r2SCAN with HSE06 band edges gives a barium-on-magnesium antisite (BaMg) in double perovskite Ba2MgWO6 in Fm-3m, cubic (defect formation energy minimized over growth conditions) a formation energy with Fermi level at valence band top (charge +1) of 2.35 eV and a formation energy with Fermi level at valence band top (charge 0) of 3.54 eV.
r2SCAN with HSE06 band edges gives O vacancy in Bi2S6O21 in P-1 (site 2i at 0.23 0.7 0.03, in the growth that favours it most) (remark: further charges may be stable) a formation energy with Fermi level at valence band top (charge +2) of -2.58 eV.
r2SCAN with HSE06 band edges gives an oxygen interstitial (O(i)) in Ca6SnO8 in Fm-3m, cubic (defect formation energy minimized over growth conditions) a formation energy with Fermi level at valence band top (charge +2) of 0.41 eV.
r2SCAN+rVV10 with HSE06 band edges gives N on O's site in α-V2O5 in Pmmn (site 4e at 0.25 0.1 0.49, in the growth that favours it most) a formation energy with Fermi level at valence band top (charge +2) of 0.01 eV.
r2SCAN with HSE06 band edges gives a barium interstitial (Ba(i)) in BaHfF6 in Cmme, orthorhombic (defect formation energy minimized over growth conditions) (remark: further charges may be stable) a formation energy with Fermi level at valence band top (charge +1) of -1.35 eV.
r2SCAN with HSE06 band edges gives N on O's site in reidite (ZrSiO4) in I41/a (in the growth that favours it most) (remark: further charges may be stable) a formation energy with Fermi level at valence band top (charge +2) of -0.29 eV.
r2SCAN with HSE06 band edges predicts that interstitial Sr in Ba3Sr4O7 in Immm (in the growth that favours it most) (remark: further charges may be stable) has a formation energy with Fermi level at valence band top (charge +2) of -2.03 eV and a formation energy with Fermi level at valence band top (charge +1) of 1.81 eV.
r2SCAN+rVV10 with HSE06 band edges predicts that manganese at the aluminum position (MnAl) in Ag2Al2Te3Se in C2, monoclinic (defect formation energy minimized over growth conditions) (remark: further charges may be stable) has a formation energy with Fermi level at valence band top (charge 0) of 1.03 eV and a formation energy with Fermi level at valence band top (charge -1) of 1.27 eV.
r2SCAN with HSE06 band edges gives antimony at the tin position (SbSn) in α-PbO2-type SnO2 (defect formation energy minimized over growth conditions) (remark: further charges may be stable) a formation energy with Fermi level at valence band top (charge 0) of 0.06 eV.
r2SCAN with HSE06 band edges predicts that manganese at the scandium position (MnSc) in Y2ScInS6 in R3, rhombohedral (defect formation energy minimized over growth conditions) has a formation energy with Fermi level at valence band top (charge +5) of -0.69 eV, a formation energy with Fermi level at valence band top (charge +4) of -1.07 eV, a formation energy with Fermi level at valence band top (charge +3) of -1.26 eV, a formation energy with Fermi level at valence band top (charge +2) of -0.35 eV, a formation energy with Fermi level at valence band top (charge +1) of -0.16 eV and a formation energy with Fermi level at valence band top (charge 0) of 0.77 eV.
r2SCAN with HSE06 band edges predicts that Al on Ge's site in BaGeO3 in P212121 (in the growth that favours it most) has a formation energy with Fermi level at valence band top (charge 0) of 2.10 eV and a formation energy with Fermi level at valence band top (charge -1) of 3.73 eV.
r2SCAN with HSE06 band edges gives a silicon-on-hafnium antisite (SiHf) in SrHfSi3O9 in P-6c2, hexagonal (defect formation energy minimized over growth conditions) a formation energy with Fermi level at valence band top (charge +1) of 0.18 eV, a formation energy with Fermi level at valence band top (charge 0) of 1.37 eV and a formation energy with Fermi level at valence band top (charge -2) of 15.03 eV.
r2SCAN with HSE06 band edges predicts that arsenic at the silicon position (AsSi) in Cd3SiO5 in P4/nmm, tetragonal (defect formation energy minimized over growth conditions) has a formation energy with Fermi level at valence band top (charge 0) of 0.37 eV.
r2SCAN+rVV10 with HSE06 band edges predicts that manganese at the magnesium position (MnMg) in ordered Mg0.5Hg0.5Te in I-42d, tetragonal (defect formation energy minimized over growth conditions) has a formation energy with Fermi level at valence band top (charge +2) of 0.43 eV, a formation energy with Fermi level at valence band top (charge +1) of 0.00 eV and a formation energy with Fermi level at valence band top (charge 0) of 0.04 eV.
r2SCAN with HSE06 band edges gives gadolinium at the copper position (GdCu) in monoclinic Cu2GeS3 in Cc, monoclinic (4a site, fractional coordinates 0, 0.08, 0, growth limit where the defect forms most readily) (remark: further charges may be stable) a formation energy with Fermi level at valence band top (charge +2) of 1.75 eV.
r2SCAN with HSE06 band edges predicts that barium at the potassium position (BaK) in K2(OH)Br in P21/m, monoclinic (Wyckoff 2e, fractional coordinates (0.21, 0.25, 0.97), defect formation energy minimized over allowed chemical potentials) (remark: further charges may be stable) has a formation energy with Fermi level at valence band top (charge +1) of -2.92 eV and a formation energy with Fermi level at valence band top (charge 0) of 2.07 eV.
r2SCAN with HSE06 band edges predicts that interstitial Ga in InGaN2 in I-42d (in equilibrium with the phases into which the crystal would decompose) (remark: further charges may be stable) has a formation energy with Fermi level at valence band top (charge +3) of 0.47 eV.
r2SCAN with HSE06 band edges predicts that chlorine at the oxygen position (ClO) in TiGeO4 in P21/c, monoclinic (Wyckoff 4e, fractional coordinates (0.35, 0.7, 0.66), defect formation energy minimized over allowed chemical potentials) (remark: further charges may be stable) has a formation energy with Fermi level at valence band top (charge +1) of -0.15 eV.
r2SCAN with HSE06 band edges predicts that a ruthenium interstitial (Ru(i)) in cubic Sc2O3 (defect formation energy minimized over growth conditions) (remark: further charges may be stable) has a formation energy with Fermi level at valence band top (charge +2) of -2.22 eV and a formation energy with Fermi level at valence band top (charge +1) of 1.68 eV.
r2SCAN with HSE06 band edges predicts that H vacancy in BaHI3O9 in P21/c (in equilibrium with the phases into which the crystal would decompose) has a formation energy with Fermi level at valence band top (charge +1) of 0.06 eV.
r2SCAN+rVV10 with HSE06 band edges gives palladium at the tungsten position (PdW) in 2H-WSe2 in P63/mmc, hexagonal (defect formation energy minimized over growth conditions) a formation energy with Fermi level at valence band top (charge -1) of 3.53 eV, a formation energy with Fermi level at valence band top (charge -2) of 4.92 eV and a formation energy with Fermi level at valence band top (charge -3) of 6.70 eV.
r2SCAN with HSE06 band edges gives tungsten at the bismuth position (WBi) in Bi2Mg4O9 in P-3c1, trigonal (host decomposition products as atomic reservoirs) (remark: further charges may be stable) a formation energy with Fermi level at valence band top (charge +1) of -1.76 eV.
r2SCAN+rVV10 with HSE06 band edges predicts that nitrogen at the selenium position (NSe) in Sn2TeSe6 in C2/m, monoclinic (most favourable growth environment for this defect, position 4i, (x, y, z) = (0.17, 0, 0.09)) has a formation energy with Fermi level at valence band top (charge 0) of 3.60 eV.
r2SCAN with HSE06 band edges gives carbon at the oxygen position (CO) in Zn2GaO2N in Cmc21, orthorhombic (host decomposition products as atomic reservoirs) a formation energy with Fermi level at valence band top (charge +4) of 0.08 eV and a formation energy with Fermi level at valence band top (charge +3) of 0.85 eV.